r²SCAN run on zirconium disilicide [Cmcm], vacancy-assisted Ge migration, on Si's site, paired with a Si vacancy, axes c < a < b finished: Bader charge of Ge (in the lowest state) = -1.14 e, magnetic moment of Ge (in the lowest state) = 0 μB, relaxation volume (in the lowest state) = -3.1 Å³, shortest Ge-Si distance (in the lowest state) = 2.40 Å, shortest Ge-Zr distance (in the lowest state) = 2.72 Å
a mean-field microkinetic model on r2SCAN+rVV10//rev-vdW-DF2 (worse than guessing on published processes) run on ALD cycle of Ni(EtCp)2 then H2O depositing Ni thermally on Ni(111), doses: 10 Pa for 2 s then 100 Pa for 10 s, with 5 s purges (remark: this model missed its lab check; the model has no sink for the precursor's carbon, so any that stays limits growth; no growth of Ni, with solid C favoured; that may be false, as this functional puts deposition too far uphill) finished: net Ni growth per cycle (100 °C) = 0.00 atoms/nm², net Ni growth per cycle (200 °C) = 0.00 atoms/nm²
r2SCAN + T-matrix and Boltzmann transport run on MgO [Fm-3m], interstitial C, charge +4, no free-carrier scattering, 1e20 defects/cm³ (remark: this method missed its lab check on dopants that give free carriers; the defect's scattering is probably a little low) finished: reduction of the lattice thermal conductivity at 300 K = 39 %, added thermal resistivity at 300 K = 12 m K/kW
HSE06 run on 4H-SiC [P63mc], Cl on C's site next to Sc on Si's site, 4H polytype, charge +1, spin 1/2, on the quasi-cubic site of C and the quasi-cubic site of Si, about Cs symmetry, nucleus: C with 4 Si at 1.87 to 1.89 Å, 4.37 Å from the atom with the most spin, mean of 2 alike finished: isotropic ¹³C hyperfine coupling a = 36.0 MHz, axial ¹³C hyperfine coupling b (A∥ = a + 2b) = 1.25 MHz, net spin on the atom (in its Voronoi cell) = 0.016 electrons, net s spin on the atom (in its PAW sphere) = 0.005 electrons, net p spin on the atom (in its PAW sphere) = 0.006 electrons
LAK with a full core hole on r2SCAN geometries run on amorphous 3:2:1 indium-gallium-zinc oxide, O atom (of a hydroxyl; neighbours Ga at 1.87 Å (which has 4 O), In at 2.07 Å (6 O); H at 1.019 Å; 1.02 Å from the defect) at interstitial H (charge +1; as a hydroxyl; nearest metals Ga at 2.4 Å, In at 2.6 Å, In at 2.9 Å, In at 2.9 Å and In at 3.1 Å) (remark: such values missed their lab check; a learned potential made the glass; includes a lasting rearrangement of the glass) finished: shift of the onset of the O K-edge absorption (relative to the same atom without the defect) = 1.73 eV, shift of the centroid of the O K-edge absorption (relative to the same atom without the defect) = 1.58 eV
ωB97X-D3(BJ) run on the reactant complex of the gas-phase ligand exchange Ti(N(CH3)2)4 + AlI3 → Ti(N(CH3)2)3I + Al(N(CH3)2)I2, singlet finished: Al-N distance (bond that the reaction forms) = 1.92 Å, Al-N Mayer bond order (bond that the reaction forms) = 0.66
r2SCAN+rVV10 run on short-circuited Ru(0001)/Pca2_1-Hf0.5Zr0.5O2(111)/Ru(0001) heterostructure, 6 cation planes thick, ordered alloy, hcp Ru strained to fit the film, abrupt single-domain model, polarization counted from cubic fluorite, with V in place of all the outermost cations and 1/2 O added for each outermost cation at its top interface, polarized toward the top interface (remark: not checked against measurements; sensitive to spin; the film became distorted at an interface) finished: electric displacement field in the film's middle = 43.9 μC/cm²
ωB97X-D3(BJ) run on gaseous Y(NHMe)3, name: tris(methylamido)yttrium finished: Y-N distance (center to ligand) = 2.158 Å, smallest N-Y-N angle = 119 degrees, largest N-Y-N angle = 121 degrees
HSE06 (partly with r2SCAN force constants) + T-matrix and Boltzmann transport run on wurtzite indium mononitride [P6_3mc], In-site C, q = +1, C relaxed off-site, no electron–phonon scattering, defect density 1e20 cm⁻³, isotropic average (remark: the same calculation in r2SCAN missed its lab check on dopants that give free carriers; the defect's scattering is probably a little low; from a small supercell, whose images affect the defect strongly; rough, as an atom is too loosely held to be harmonic) finished: reduction of the lattice thermal conductivity at 300 K = 84 %, added thermal resistivity at 300 K = 40 m K/kW
RPBE + transition-state theory with a kT/h prefactor run on missing O atom near the interface of an Al2SiO5 film on GaN(0001), 0.8 Å into the amorphous Al2SiO5 from interface 1, the Ga face, (0001), of GaN against Al2SiO5, total charge 0, reaction: the O vacancy + H2 → 2 H on its cations (remark: one path at one site in one model; not checked against measurements) finished: log10 of the zero-point-corrected reverse rate per second (at 125 °C) = -1.8, log10 of the zero-point-corrected reverse rate per second (at 400 °C) = 4.4
r2SCAN+rVV10 run on bare CoSi2(111), ending in a Si-Co-Si trilayer, surface Si atom (bonded to 3 Co and 2 Si, and to Cl of the adsorbate; level with the adsorbate-free surface's top heavy atom) beside reacted GaCl3 (split into Cl2Ga (on Co and Si) and Cl (on Co and Si)), coverage 0.91 per nm² (remark: other products may be lower) finished: shortest bond length Si-Co = 2.25 Å, longest bond length Si-Co = 2.27 Å, shortest bond length Si-Si = 2.53 Å, longest bond length Si-Si = 2.56 Å, bond length Si-Cl (to the adsorbate) = 2.23 Å
DD-r2SCAN run on theta-aluminum(III) oxide, O vacancy, on O bonded to 3 Al at 1.83 Å on average, magnetization 1 μB per cell at charge +1 and 0 μB per cell at charge 0, not the lowest-energy form at charge 0 (remark: one charge is never the lowest (negative U); such values missed their lab check) finished: relaxation energy (charge +1, from the geometry of charge 0) = 1.70 eV, Huang Rhys factor (charge +1, from the geometry of charge 0) = 31, effective phonon energy (charge +1, along the +1/0 configuration coordinate) = 48 meV, relaxation energy (charge 0, from the geometry of charge +1) = 1.61 eV, Huang Rhys factor (charge 0, from the geometry of charge +1) = 29, effective phonon energy (charge 0, along the +1/0 configuration coordinate) = 49 meV
r²SCAN run on Y at the Σ7 (321)[-111] STGB of bcc Mo, Γ = 1/0.93 atoms/nm² (remark: not checked against measurements) finished: free-surface segregation energy from a substitutional site in bulk Mo (negative if bound) (solute left where the cleavage finds it) = -2.67 eV
TASK on r2SCAN geometries run on SiGe (F-43m) with a substitutional cadmium concentration of 1.5×10²¹ cm⁻³ (6.25% of the silicon sublattice), ordered-alloy model without spin-orbit coupling, periodic arrangement of neutral dopant atoms, undoped bulk r2SCAN cell dimensions (remark: not checked against measurements) finished: dopant scattering potential for holes (rms matrix element times cell volume, between states 0.80 Å⁻¹ apart and 0.36 eV from the band edge) = 240 eV Å³
transition-state theory with Eckart tunneling on PBE0-D3(BJ)//ωB97X-D3(BJ) run on gas-phase protolysis Ir(acac)(CO)2 + (CH3)2NNH2 → Ir(CH3N(CH3)NH)(CO)2 + Hacac, Hacac: acetylacetone (enol), acac: acetylacetonate (remark: the same calculation in ωB97M-V missed its lab check on rates) finished: log10 of the rate constant in cm³ molecule⁻¹ s⁻¹ (100 °C, high-pressure limit) = -24.3, log10 of the rate constant in cm³ molecule⁻¹ s⁻¹ (200 °C, high-pressure limit) = -22.5, log10 of the rate constant in cm³ molecule⁻¹ s⁻¹ (300 °C, high-pressure limit) = -21.3, log10 of the rate constant in cm³ molecule⁻¹ s⁻¹ (400 °C, high-pressure limit) = -20.5
PBEsol run on C in an interstitial site at the coincidence boundary between TiSi2(001) (C54 phase) and TiN(111) (N-terminated), one solute atom in 1.38 nm², cells matched 7:19 at the surfaces, in-plane twist 4.2°, TiN strains -3.1% and -3.6%, abc setting ordered shortest to longest (remark: not checked against measurements; an idealized interface, with no sites tried inside the TiN) finished: segregation energy from an interstitial site in bulk TiSi2 (negative if bound) (most stable site) = -1.60 eV
RPBE on rescaled rev-vdW-DF2 geometries run on subsurface interstitial C under the stepped Ru(10-15) surface, 1.0 C atoms/nm², most stable site 2.15 to 4.3 Å deep (remark: the same calculation in rev-vdW-DF2 missed its lab check on pure metals) finished: absorption energy (C taken from gaseous CH4 minus 2 H2, negative if exothermic) = 2.92 eV, energy relative to C on the surface = 1.54 eV
r2SCAN+rVV10 run on single W adatom at a densely packed step edge of Pt(100) (remark: this method missed its lab check on barriers; the adatom is metastable, as it's lower once it enters or rearranges the surface; the program warned about an electronic state) finished: barrier for descending the step by exchange, from its upper edge = 0.166 eV
HSE06 run on ordered Hf0.5Zr0.5O2 [Pc], defect pair of Zr-site Y and O-site N, alloy with ordered site occupancies, energetically preferred defect structure taken separately for each charge (remark: not checked against measurements) finished: relaxation volume (charge 0) = 10.0 Å³, slope of the formation energy with tensile biaxial strain in the (001) plane (charge 0) = -142 meV/%, slope of the formation energy with tensile strain under uniaxial stress along [100] (charge 0) = 36 meV/%
r2SCAN+rVV10 run on an O vacancy near the interface of amorphous Al2O3 on monolayer MoS2, 2.8 Å into the amorphous Al2O3 from interface 2, at a site bonded to 3 Al (remark: one site in one model; a nearby site is lower; a lower state of another sort isn't counted; includes a wider rearrangement of the stack; a lower structure may be missing; the same calculation in HSE06 missed its lab check) finished: effective correlation energy U (charge +1) = 0.18 eV
rev-vdW-DF2 run on bare (111)-oriented rhodium surface, ordered monolayer of the phosphonic acid C18H39O3P (R-PO(OH)2 → RPO3* + H2, R = octadecyl), 3.22 × 10¹⁴ molecules/cm², 1 per cell (remark: this kind of calculation missed its lab check; such tilts were far too large) finished: tilt of the tails from the surface normal = 57 degrees
PBE0-D3(BJ)/SMD//B3LYP-D4 run on the aqueous reaction H2O + Al(OH)2(OAlCl2(H2O))(H2O) → AlCl2(OH)(H2O) + Al(OH)3(H2O), undissociated molecules at 1 mol/L in pure water, no explicit solvent (remark: checked against only a few measurements) finished: Gibbs energy of reaction at 25 °C = 44.5 kJ/mol
r2SCAN on HSE06 geometries run on wurtzite gallium mononitride [P6_3mc], defect pair of a N vacancy and Ga-site Mn, charge -1, spin 2, about C1 symmetry, nucleus: Ga with 4 N at 1.92 to 1.96 Å, 5.36 Å from the atom with the most spin (remark: may be spin-contaminated) finished: quadrupole coupling eQVzz/h of ⁶⁹Ga = -5.78 MHz, net spin on the atom (in its Voronoi cell) = -0.006 electrons
transition-state theory on HSE06-D3(BJ)//r2SCAN+rVV10 run on SiO2(101) surface (α-cristobalite) bearing 4.9 OH/nm² as single silanols, reaction O-H* + CrO2Cl2 → O-CrO2Cl* + HCl (first ligand exchange), 1.63 nm² surface cell (remark: r2SCAN+rVV10 missed its lab check on barriers) finished: log10 of the rate of crossing the barrier in s⁻¹ (from the gas at 1 Torr, per free site, 100 °C) = -2.8, log10 of the rate of crossing the barrier in s⁻¹ (from the gas at 1 Torr, per free site, 200 °C) = -2.2, log10 of the rate of crossing the barrier in s⁻¹ (from the gas at 1 Torr, per free site, 300 °C) = -1.7, log10 of the rate of crossing the barrier in s⁻¹ (from the gas at 1 Torr, per free site, 400 °C) = -1.4, log10 of the rate constant of crossing the barrier in s⁻¹ (from the adsorbed state, 100 °C) = 2.7, log10 of the rate constant of crossing the barrier in s⁻¹ (from the adsorbed state, 200 °C) = 4.6